Simulation summary

## substrate-free ZrO₂ film 6 cation layers thick, cut parallel to the (001) plane of the monoclinic P21/c crystal, 2×1 cell with bare faces: 1 Be substituted for Zr, 1 V_O, 54 Å² cell, dopant layer = 2nd cation layer from the surface
r²SCAN+rVV10 results
remark: not checked against measurements
mean CN_eff(Be): 3.9
mean distance from Be to its bonded neighbours: 1.683 Å
average q_Bader(Be): 1.74 e
minimum distance r_min from Be to the O vacancy site: 2.58 Å
bond-vector change averaged over bonds far from the dopants: 0.05 Å

## gaseous H2CS, name: thioformaldehyde
binary-encounter-Bethe (BEB) theory on G0W0 levels//ωB97X-D3(BJ) results
remark: this method missed its lab check
maximum total EI cross section: 6.63 Å²

## Cu (Fm-3m), (100) cleavage through a layer of substitutional As on Cu sites, 1 As per 4 primitive in-plane unit cells (planar density 3.92 × 10¹⁴ cm⁻²), electrically neutral cell, fracture plane between layers initially 1.79 Å apart
r²SCAN+rVV10 on r²SCAN geometries results
remark: not checked against measurements
relaxed W_sep (total for the two surfaces): 3.29 J/m²

## Al₂SbAs (P-4m2), interstitial Ag, ordered alloy, under the most favorable growth conditions for the defect, Δμ_Ag = 0 eV relative to the elemental phase
r²SCAN+rVV10 with HSE06 band edges results
remark: a lower state may be missing; not checked against measurements
E_f(q = +1, EF = E_VBM): 0.57 eV
midgap formation energy: 1.24 eV

## TiSi (Pnma), Cu diffusing by the vacancy mechanism, on the Si site, paired with a V_Si, axes b < c < a
r²SCAN results
remark: this method missed its lab check; an upper bound
extrinsic diffusion activation energy (fixed vacancy concentration): 3.00 eV

## fivefold-coordinated site on ScF₃(100), ligand transfer F* + AlCl(CH3)2 → Cl* + AlF(CH3)2, which hands Cl to a top Sc atom (originally bonded to 5 F; already with 2 Cl in place of as many F), lateral cell area of 1.62 nm²
r²SCAN+rVV10 results
remark: not checked against measurements; other bonds change too
reaction energy from the separated reactants to the separated products: -0.30 eV
reaction energy before product desorption, relative to the separated reactants: -1.72 eV
product desorption energy: 1.42 eV

## partially F-terminated AlN(0001) (three F to every four top Al atoms), C atom (bonded to 3 H and O) of intact adsorbed MeOH, adsorbed at an areal density of 1.00/nm²
PBEsol ΔSCF on r²SCAN+rVV10 geometries results
remark: its lab check passed, but had no case like this; the slab has an unscreened polarization field; the slab's own field lowers the top's lines by roughly 0.55 eV against the substrate's; a bond of the surface opens
BE(C 1s) relative to E_vac of the surface prior to adsorption (single-line experimental calibration): 292.60 eV

## Ge, substitutional As impurity paired with a substitutional In impurity, ground-state configuration in each charge state
HSE results
relaxation volume ΔV_rel of the 0 charge state: 11.8 Å3
dE_f/dε for biaxial strain in the (001) plane, tension positive, q = 0: -69 meV/%
dE_f/dε for uniaxial stress ∥ [110] (ε > 0 in tension, q = 0, min. over orientations): -36 meV/%
strain derivative of the defect formation energy for uniaxial stress along [110] (tensile strain positive), charge state 0, maximum over defect orientations: -32 meV/%

## rock-salt MgO:Hf with 2 Hf substituting for Mg and 2 Mg vacancies, 16 formula units, stress-free C2/m cell, most stable atomic arrangement found
DD-PBE0 on r²SCAN+rVV10 geometries results
remark: not checked against measurements
calculated bandgap: 7.29 eV

## TaB₂ (P6/mmm), interstitial Nb
optB86b-vdW on r²SCAN geometries results
remark: not checked against measurements; it pushes an atom of Ta off its site
solution energy of Nb relative to bulk Nb: 10.80 eV

## α-cristobalite SiO₂(101) with a single-silanol density of 4.9 nm⁻², band of the bend of OH bonded to Hf and Si (mixed with the Si-O stretch of OH bonded to Si; one mode per cell) at the reacting site before the step O-Hf(OMe)3* + H2S → O-Hf(OMe)2(SH)* + MeOH (earlier: Hf(OMe)4 monomer binds at O-H and loses OMe as MeOH), lateral cell size 1.6 nm²
GGA-PBEsol results
remark: not checked against measurements; rough, from few k-points
infrared intensity per cell, sum of the two in-plane polarizations: 140 km/mol

## amorphous 1:3:6 indium-gallium-zinc oxide, O atom (bonded to 2 Ga and 1 Zn; 3.63 Å from the defect) at an O vacancy holding one H (charge -1; as H on metal; the missing O was bonded to 4 Zn; nearest metals Zn at 1.6 Å, Zn at 1.8 Å, Zn at 1.8 Å, Zn at 2.3 Å and Zn at 3.1 Å)
r²SCAN results
remark: such values missed their lab check; a learned potential made the glass; metals trap two of the electrons, and in HSE06 such forms are almost never as stable as charge +1; the sign means little, as η is near 1
¹⁷O C_Q: -4.71 MHz
ηQ: 0.98

## amorphous In-Ga-Zn oxide (In:Ga:Zn = 4:1:1), O atom (neighbours In at 2.14 Å (which has 5 O), In at 2.20 Å (6 O), In at 2.26 Å (6 O), In at 2.27 Å (5 O); 3.6 Å from the defect) at an O vacancy (charge +2; the missing O was bonded to 3 In; nearest metals In at 2.3 Å, In at 2.4 Å, In at 2.8 Å, In at 3.6 Å and In at 3.6 Å), 1 eV broadening, energy scale calibrated to ZnO's measured peak
r²SCAN with a full core hole results
remark: not checked against measurements; a learned potential made the glass; includes a lasting rearrangement of the glass
O K-edge absorption cross section at the 1st of 2 peaks: 0.97 Mb
maximum cross-section σ_max of O K-edge absorption peak 2 of 2: 0.85 Mb

## the reaction Mo((CH3)3CN)2(N(CH3)2)* → Mo((CH3)3CN)2* + N(CH3)2* on Si-terminated Mo5Si3(110)
harmonic transition-state theory on r²SCAN+rVV10//rev-vdW-DF2 results
remark: the same calculation in rev-vdW-DF2 missed its lab check on barriers
log10(kf/s⁻¹) at 200 °C: 11.5
log10(kf/s⁻¹) at 300 °C: 11.9
log10(kf/s⁻¹) at 400 °C: 12.1
lg(k_rev/s⁻¹) at 300 °C, site-normalised, unit coverages: -1.8

## t-Hf₀.₂₅Zr₀.₇₅O₂:Mg (P42/nmc) with 6.25% Mg on the cation sublattice and 3.12% charge-compensating V_O on the O sublattice, σ = 0, single SQS configuration, Zr₂₃Hf₇Mg₂O₆₂
HSE06 on r²SCAN+rVV10 geometries results
remark: not checked against measurements
shift of the highest occupied level from its position in the polar Pca2_1 phase, using anion alignment: -0.16 eV
conduction-band offset relative to the polar Pca21 phase (anion-aligned): 0.28 eV

## free-standing ZrO₂ slab (parent phase: non-polar orthorhombic Pbcn, orientation: (010), cation layers: 6), indexed with a = 5.0 Å, b = 5.6 Å, c = 5.2 Å, coverage of 1 H₂O per 26 Å² on each surface
r²SCAN+rVV10 results
remark: not checked against measurements; the Pbcn crystal isn't quite a minimum; it may have no barrier to the lower form; only metastable
surface excess stress parallel to the cell edge of length 5.03 Å (positive values indicate tension): -0.20 N/m
surface stress τ transverse to the 5.03 Å unit-cell edge (τ > 0 tensile): -1.94 N/m
absolute value of the shear surface stress τxy with x parallel to the 5.03 Å lattice vector: 0.38 N/m

## Si2N2O (Cmc21), Ti on Si's site, net spin 1 μB at charge -1 and 2 μB at charge -2
HSE results
remark: one charge is never the lowest (negative U); such energies were too low in their lab check
vertical photoionization energy for electron emission from charge state -2: 1.01 eV
vertical emission energy for radiative hole capture at charge state -2: 5.58 eV

## a-Al₂O₃ on a-In₃GaZn₂O₈, In vacancy with added H (charge 0; 1.7 Å into the amorphous In3GaZn2O8 from the interface; nearest its centre are H at 0.6 Å, O at 1.4 Å and O at 1.6 Å) in a stack
PBEsol on HSE06 geometries results
remark: atoms' shifts narrowly missed their lab check; one small model of the interface
defect-induced initial-state O 1s binding-energy shift for one atom 3.6 Å from the defect center (lower-valued of 2 site types at that distance): -0.02 eV
defect-induced initial-state O 1s binding-energy shift for one atom 3.6 Å from the defect center (higher-valued of 2 site types at that distance): 0.16 eV
defect-induced O 1s BE shift in the initial-state approximation (one atom, 3.7 Å from the defect center): 0.43 eV
defect-induced Zn 2p BE shift in the initial-state approximation (one atom, 3.7 Å from the defect center): -0.29 eV
defect-induced O 1s BE shift in the initial-state approximation (one atom, 3.8 Å from the defect center): -0.10 eV
defect-induced In 3d BE shift in the initial-state approximation (one atom, 3.8 Å from the defect center): -0.48 eV

## Ga-O bond scission in Ga(OH)₂(H₂O)-OSi(OH)₃ (Ga silicate cluster model) by aqueous HF in the presence of H₃O⁺, 3 additional explicit water molecules, 1 M preassociated etchant, incoming ligand binds to the metal first
ωB97M-V/C-PCM//B3LYP-D4 results
remark: this method missed its lab check; includes the metal's uptake of water; the metal may hold too few waters; forms with a further bridge, which can be much lower, were left out
complexation free energy at 25 °C (reactant complex minus separated reactants): -52.0 kJ/mol
Gibbs free energy of the first intermediate (bond intact, new non-water ligand on the metal) relative to the separated reactants at 25 °C: -98.1 kJ/mol
relative Gibbs energy of TS2 (hydrogen transfer, 25 °C, separated reactants as zero): -52.0 kJ/mol
ΔG of the second intermediate vs. separated reactants (bond intact, new ligand other than H2O on the metal, 25 °C): -63.4 kJ/mol
G_rel of the 3rd TS (Ga-O bond-breaking step, T = 25 °C, zero at isolated reactants): -36.3 kJ/mol

## GaAs(110) (clean surface), C atom (bonded to 3 H and N; one of 6 alike) of intact adsorbed ZrCp(NMe2)3, adsorbed at an areal density of 0.74/nm²
PBEsol ΔSCF on r²SCAN+rVV10 geometries results
remark: its lab check passed, but had no case like this
BE(C 1s) relative to E_vac of the surface prior to adsorption (single-line experimental calibration): 290.58 eV

## t-phase (P42/nmc) Hf₀.₅Zr₀.₅O₂(100) capacitor with shorted top and bottom Ru(0001) electrodes, 8 cation planes thick, ordered alloy, clamped to the polar phase's lattice, pseudocubic indices, fourfold axis in the plane along the polar phase's long axis, hcp Ru strained to fit the film, abrupt single-domain model
LDA on r²SCAN+rVV10 geometries results
remark: not checked against measurements; the electrode is strained by up to 5.9%
energy relative to the same capacitor with the film in the polar phase: 73 meV per formula unit
part of the energy relative to the polar capacitor that comes from the two interfaces and the field: 0.16 J/m²

## reaction Ni(PF3)* → Ni* + PF3* on Ni-terminated δ-Ni2Si(100) (axes b < a < c) precovered with 15.3 Si per nm², simulation cell of 1.05 nm² in the surface plane
rev-vdW-DF2 results
remark: this method missed its lab check on clean surfaces' barriers; it binds differently on the clean surface; the clean surface's value is doubtful
transition-state energy relative to that on the clean surface, both referenced to the gas phase: 0.41 eV

## Ni(CH₂CHCH₂)₂* ⟶ Ni(CH₂CHCH₂)* + CH₂CHCH₂* on Al/Ni-terminated NiAl(110) with a C₂H₅ areal density of 5.3 per nm², simulation cell of 0.94 nm² in the surface plane
rev-vdW-DF2 results
remark: this method missed its lab check on clean surfaces' barriers; the layer has a lower arrangement that the search missed; the layer rearranges into a higher form than its reference, and a lower one may exist; it binds differently on the clean surface
transition-state energy relative to that on the clean surface, both referenced to the gas phase: 2.06 eV

## amorphous InZnO_x (In/Zn = 2/1), O atom (bonded to 3 In and 1 Zn; 2.73 Å from the defect) at an O vacancy with one H 3.8 Å away (charge -1; as H on metal; the missing O was bonded to 3 In and 1 Zn; the metals nearest to the vacant site are Zn at 1.8 Å, In at 1.8 Å, In at 2.2 Å, Zn at 2.9 Å and In at 3.2 Å)
r²SCAN results
remark: not checked against measurements; a learned potential made the glass; it may ionize in a larger cell; metals trap two of the electrons, and in HSE06 such forms are almost never as stable as charge +1; without the cell's charged background, about 0.2 eV higher per unit of positive charge; with the core hole its sign may differ
O 1s binding energy shift in the initial-state approximation, relative to the O mean in the pristine film: -0.10 eV
O 1s BE shift (initial state only, same atom, defective minus pristine): 0.03 eV